| crystal | symmetry | case | functional | remark | result |
|---|---|---|---|---|---|
| MnFeSi4 | P4/mmm | Ga-for-Si substitution (next to 4 Mn and 1 Si), 1 of 36 replaced | r²SCAN+rVV10 | - | electronic DOS in a window of about ±0.4 eV centered on the Fermi energy 0.311 states/eV per atom; spin polarization P close to the Fermi level -3.73 %; total spin moment ms of the cell 8.491 μ_B; largest atomic spin magnetic moment 1.229 μ_B |
| Ta2Mo2S3Se5 | P3m1 | neutral Se monovacancy (site 1 of 5), 48-atom simulation cell | r²SCAN+rVV10 | - | electronic DOS in a window of about ±0.4 eV centered on the Fermi energy 0.402 states/eV per atom |
| V3CrPt4 | I4/mmm | - | PET-OMat-S (machine-learned potential) | - | E_form -0.5 eV per atom |
| HfZr3Sb2P2 | P3m1 | neutral Hf-on-Sb antisite (next to 3 Hf and 3 Zr), pure-element reservoirs, 32-atom supercell | MS-PBEl | doubtful: it includes the strain energy of another functional's geometry | formation enthalpy 4.6 eV |
| Ta2WMoO11 | R3m | two-dimensional (2D) nanosheet, 2 ML | optB88-vdW | doubtful | EA 6.2 eV |
| ZrPd9Sb2 | P4/mmm | neutral Zr-on-Sb antisite, 24-atom cell | SOGGA11 | - | electronic DOS in a window of about ±0.4 eV centered on the Fermi energy 0.402 states/eV per atom |
| FeSi2 | Cmce | Na-for-Si substitution (site 1 of 2), 1 of 16 replaced | DFT (PBEsol) | doubtful: the moment doesn't fit the electron count, so bands are partly filled on this k-mesh | theoretical ε(lowest unoccupied) − ε(highest occupied) 0.000 eV |
| Cs2MgPb | Cmcm | neutral Cs monovacancy, 32-atom simulation cell | r2SCAN meta-GGA | - | total spin moment ms of the cell 1 μ_B; largest atomic spin magnetic moment 0.071 μ_B |
| Ga8Sb7P | P3m1 | - | B3LYP | doubtful: it includes the strain energy of another functional's geometry | alloy formation enthalpy from the P63mc parent compounds GaP and GaSb 27.12 meV per atom |
| TiRh | - | (001) film, about 8 Å thick, with Ni for the outermost Rh | DFT-LDA | - | electron work function 3.7 eV |
| HfZrMoN3 | P-6m2 | neutral Mo vacancy, 48-atom cell, from the pure elements | r²SCAN+SOC | doubtful: it includes the strain energy of another functional's geometry | formation enthalpy 0.2 eV |
| Sc6Te2Se | C2/m | neutral Sc monovacancy (next to 2 Se), pure-element reservoirs, 27-atom supercell | PET-OMat-S (machine-learned potential) | - | formation enthalpy 0.9 eV |
| Zn3CdSe4 | Amm2 | - | DFT (PBEsol) | - | energy at which optical absorption first reaches 10 per micrometre 2.748 eV; n at 193 nm 2.164; imaginary part of the refractive index at 193 nm 2.071 |
| HfTi4W | Cmmm | - | WC | - | V/N 17 Å3/atom |
| ZrWMo2S8 | P-6m2 | Re-for-Mo substitution, 1 of 6 replaced | MACE-MPA-0 (machine-learned potential) | doubtful: it includes the strain energy of another functional's geometry | substitution energy 1.3 eV |
| Mo4AlS8 | I-4m2 | (001) surface, 9.7 Å film | SevenNet-l3i5 (machine-learned potential) | - | surface formation energy 0.4 J/m2 |